Computed values

| Crystal | Space group | System | Functional | Work function Φ [eV] |
|---|---|---|---|---|
| (100) tetragonal LaNi$_2$SnP surface | P4/nmm | 4.3 Å film | vdW-DF-cx | 3.68 |
| (11$\bar{2}$0) rhombohedral CaCu$_3$ surface | R$\bar{3}$m | 8.2 Å film | optB88-vdW | 3.59 |